Computed values

Within ωB97M-V/SMD//B3LYP-D4, the aqueous cleavage of the Ga-N bond of GaF2(H2O)-NHGa(OH)2(H2O) (a cluster model of GaN) by water (3 further explicit waters, in pure water, hydrolysis) (remark: this method missed its lab check; the metal has fewer neighbors than in many solids, so may react far more easily than its film; the metal may hold too few waters; ωB97M-V's barriers on metals are below measured ones; forms with a further bridge, which can be much lower, were left out) is found to have a largest free energy barrier at 25 °C measured from the reactants or any preceding minimum of 56.6 kJ mol⁻¹ and a log10 k (Eyring, per bond, k in s⁻¹, 25 °C, pure water) of 2.9.
the bond-cleaving attack of F⁻ in water on the W–N bond of WO2(OH)-NHWO2OH (a model cluster for an oxidized W nitride surface) (3 additional explicit waters, etchant concentration 1 mol/L, via initial coordination of the entering group to the metal) was studied in B3LYP-D4/C-PCM (remark: this method missed its lab check; the metal has fewer neighbors than in many solids, so may react far more easily than its film; the metal may hold too few waters; ωB97M-V's barriers on metals are below measured ones; forms with a further bridge, which can be much lower, were left out), where its Gibbs free energy rise ΔG (25 °C, between the two barrier-defining points of ωB97M-V) equals 4.5 kJ mol⁻¹.
Within r2SCAN+rVV10, HBr adsorbed on α-cristobalite SiO2(101) with 4.9 OCH3 per nm² (coverage 0.61 per nm², reacted: split into CH3Br (with CH3 from the surface, unbound) and H (on O), 1 Br-H bond opened) (remark: not checked against measurements; other products may be lower) is found to have an adsorption energy of the reacted state relative to the gas-phase molecule (negative if exothermic) of -0.81 eV.
Within r²SCAN, Ag substituting for C in molybdenum hemicarbide [No. 60] is found to have a net Bader charge of silver of -0.72 e, an Ag magnetic moment of 0 μ_B, an Ω_rel of 16.4 Å³, a shortest silver-molybdenum distance of 2.39 Å and a shortest silver-carbon distance of 2.80 Å.
B diffusion along the Σ3 (110) twist grain boundary in bcc Mo was studied in GGA-PBEsol (remark: the same calculation in r2SCAN missed its lab check), where its energy barrier for interstitial boron migration parallel to [1-12] equals 1.63 eV and its energy barrier for interstitial boron migration parallel to [1-1-1] equals 1.92 eV.
A Ga atom (neighbours O at 1.84, 1.90 and 1.96 Å; nearest metal Zn at 3.18 Å; 1.79 Å from the defect) with the most spin in its sphere at an O vacancy holding one H (charge 0; as H on metal; the missing O was bonded to 1 In, 1 Ga and 1 Zn; nearest metals Ga at 1.8 Å, Zn at 2.2 Å, In at 2.5 Å, Zn at 3.2 Å and Ga at 3.2 Å) in amorphous In-Ga-Zn-O (In:Ga:Zn = 1:2:1) was studied in LAK on r2SCAN geometries (remark: not checked against measurements; a learned potential made the glass; the isotropic part lacks core polarization; this form is never the stable one in HSE06), where its A_iso(⁶⁹Ga) equals 2957 MHz, its smallest-magnitude ⁶⁹Ga A-tensor principal value equals 2891 MHz, its ⁶⁹Ga hyperfine principal value (intermediate in magnitude) equals 2892 MHz and its largest-magnitude ⁶⁹Ga A-tensor principal component equals 3087 MHz.
Within r2SCAN+rVV10, adsorbed trisilylamine on the clean Cu(100) surface (molecular adsorbate, areal density 0.99 nm⁻²) (remark: at best metastable, as a reacted form is lower in r2SCAN+rVV10) is found to have an E_def(surface) of 0.10 eV, a ΔE_def of the adsorbate of 2.91 eV, an adsorbate-surface interaction energy relative to the deformed fragments of -4.61 eV and a dispersion component of the adsorption energy from the nonlocal correlation functional of -0.55 eV.
The reaction NH2N(CH3)2(g) → NH2* + N(CH3)2* (dissociative adsorption; NH2 goes to the N rest atom and N(CH3)2 to the Ga adatom) at an adatom and the nearest rest atom (bare Ga and bare N) on clean GaN(000-1) surface with gallium adatoms in a (2×2) arrangement (1.05 nm² surface cell) was studied in r2SCAN+rVV10, where its N–N distance for the bond formed in the reaction, in the product equals 1.48 Å and its formed N-Ga bond length in the final state (FS) equals 1.83 Å.
An O atom (bonded to 2 Ga and 1 Zn; 3.65 Å from the defect) at interstitial H (charge -1; as H on metal; nearest metals Ga at 1.5 Å, Zn at 2.1 Å, Ga at 2.7 Å, Zn at 2.9 Å and Ga at 3.1 Å) in amorphous GaZnO_x (Ga/Zn = 1/1) was studied in r²SCAN (remark: not checked against measurements; a learned potential made the glass; usually not the lowest form at this charge; without the cell's charged background, about 0.2 eV higher per unit of positive charge; with the core hole its sign may differ), where its initial-state O 1s core-level binding energy shift relative to the O average in the defect-free film equals 0.01 eV and its initial-state O 1s core-level binding energy shift relative to the same atom in the defect-free structure equals -0.09 eV.
Within r²SCAN, an ordered alloy with Ti on 1 of 16 W sites in W [Im-3m] (neutral W15Ti cell of symmetry Pm-3m, in tension along [100], other stresses relaxed) is found to have a length of the most stretched W–W bond at 12.5% tensile strain of 3.588 Å, a length of the most stretched W–W bond at 15% tensile strain of 3.673 Å, a length of the most stretched W–W bond at 16.4% tensile strain of 3.719 Å, a length of the most stretched W–W bond at 17.5% tensile strain of 3.758 Å, a length of the most stretched W–W bond at 18.8% tensile strain of 3.800 Å and a length of the most stretched W–W bond at 20% tensile strain of 3.843 Å.
Within G0W0@ωB97X-D3(BJ)//ωB97X-D3(BJ), gaseous MoO2Cl (name: chlorodioxomolybdenum) (remark: not checked against measurements) is found to have a vertical ionization energy from occupied level 13 (counted from the HOMO, degenerate levels as one) of 28.8 eV.
Within BEEF-vdW on rev-vdW-DF2 geometries, an ordered monolayer of the phosphonic acid C11H23O3P (R-PO(OH)2 → RPO3H* + ½ H2, R = undec-10-enyl) on clean Au(111) (areal density 4.58 nm⁻², 1-molecule supercell) (remark: not checked against measurements; without the herringbone reconstruction) is found to have a reaction energy per molecule relative to the uncoated surface and gas-phase molecules (negative = favorable) of -0.63 eV and a WF of the uncoated surface of 5.34 eV.
Within r2SCAN+rVV10, rock-salt GaN doped with 4.17 at.% Fe (cation basis) (fully relaxed, single Ga46Fe2N48 SQS) (remark: not checked against measurements) is found to have a lattice constant a of 4.212 Å.
Te substituting for O in c-diindium trioxide (spin magnetic moments of 0 and 1 μB in charge states +2 and +1, respectively) was studied in HSE06 (remark: one charge is never the lowest (negative U); the host also self-traps holes; such barriers missed their lab check, and real ones can be far lower), where its classical hole trapping barrier from configuration-coordinate potential energy curves, defect charge +1 before capture equals 0.30 eV.
Pca2₁ HfO2 with 6.25% Gd on cation sites, compensated by vacancies on 1.56% of O sites (uniform switching through the tetragonal structure, (111) film, ε_biax = +2%, one quasirandom Hf30Gd2O63 cell) was studied in r2SCAN+rVV10 (remark: the tetragonal structure is no minimum here, so the path may pass by others), where its mean distance moved by the anions relative to the cations equals 0.494 Å and its effective charge per anion over the polarization reversal path equals -1.93 e.
Within r²SCAN, decohesion at a (0001) layer of interstitial hydrogen atoms in elemental ruthenium [No. 194] (Γ_H = 3.95 nm⁻² (1 per 4 primitive 2D cells), cell charge q = 0, cleavage between atomic planes spaced by 2.13 Å, pre-cleavage state with H in the host) (remark: estimated from the stress that remains) is found to have an out-of-plane expansion at the sheet of 0.02 Å.